Computed values

Compound; Space group; Method; Result; measured
S4I; P2/c; r2SCAN+D4; formation energy per atom 0.01 eV/atom; -
LiLaS2; P3m1; r2SCAN+rVV10; net magnetic moment μ 0.00 μ_B/atom; -
TlInGeTe4; I-4; r2SCAN+rVV10; "G 11.3 GPa; Young's modulus (Y) 27.9 GPa"; -
Ba4Ir5Cd; Pmmm; DFT-r2SCAN; net magnetic moment μ 0.06 μ_B/atom; -
YNi3As2; C2/m; DFT-r2SCAN; theoretical energy band gap 0.00 eV; -
MgTiNb2S6; Cm; DFT-r2SCAN; "maximum local magnetic moment 0.27 μB; magnetisation μ_0M 0.00 T; abs(P(E_F)) 0.0 %; FM stabilisation energy against the most favourable competing order -7 meV per magnetic atom"; -
potassium chromium trifluoride; I4/mcm; DFT-r2SCAN; "maximum spin polarization of the current over all directions 0.0 %; maximal altermagnetic spin-splitting energy 0.00 eV; average altermagnetic spin splitting 0.000 eV; stabilization energy of the best altermagnetic state over the best non-altermagnetic state -54.3 meV per magnetic atom"; -
iron(II,III) oxide; P21/m; DFT-HSE06; HSE06 band gap 1.19 eV; -
Fe2OBr4; C2/m; r2SCAN+U+rVV10; formation energy per atom -0.83 eV/atom; -
Y2Au3Ga5; P-4m2; DFT-r2SCAN; "density 9.63 g/cm3; cohesive energy 3.88 eV/atom; Fermi-level density of states 0.32 per eV per atom"; -
KCu2NbS4; Ama2; HSEsol; volume per atom 23.2 A^3/atom; -
Cs2NiO3; Cmcm; r2SCAN+U; "density 4.93 g/cm3; E_compound − E_competing phases 92 meV atom⁻¹"; -
CrTiF6; P4/mmm; r2SCAN+U; volume per atom 14.6 A^3/atom; -
CeFeGe3; I4mm; DFT-PBE; net magnetic moment μ 0.00 μ_B/atom; -
NaLiGeO3; Cm; DFT-r2SCAN; theoretical minimum direct band gap 4.17 eV; -
Li3Ni4RuO8; R-3m; DFT-r2SCAN; "maximum local magnetic moment 1.68 μB; magnetisation μ_0M 0.08 T; abs(P(E_F)) 100 %; FM stabilisation energy against the most favourable competing order -62 meV per magnetic atom"; -
BaAu2SnS4; C2221; r2SCAN+rVV10; "density 6.40 g/cm3; E_compound − E_competing phases -12 meV atom⁻¹; cohesive energy 4.09 eV/atom"; density = 6.34 g/cm³ (orthorhombic, calculated from lattice parameters)
RbCdAuS2; Pcca; r2SCAN+rVV10; "density 5.73 g/cm3; E_compound − E_competing phases 3 meV atom⁻¹; cohesive energy 3.26 eV/atom"; -
Nb5N6; P63/mcm; DFT-r2SCAN; theoretical energy band gap 0.00 eV; -
cesium tetrafluoroberyllate; Pnma; DD-r2SCANH with spin-orbit coupling; DD-r2SCANH minimum direct gap minus fundamental gap 0.08 eV; -
Na3Y3C2Cl4; P-3m1; DFT-r2SCAN; formation energy per atom -1.58 eV/atom; -
RbBr7; R-3m; r2SCAN+rVV10; theoretical energy band gap 1.46 eV; -
lithium chloride monoammoniate; P21; optB86b-vdW; net magnetic moment μ 0.00 μ_B/atom; -
MnVReO7; R3; DFT-r2SCAN; "density 3.63 g/cm3; E_compound − E_competing phases 67 meV atom⁻¹; cohesive energy 5.58 eV/atom"; -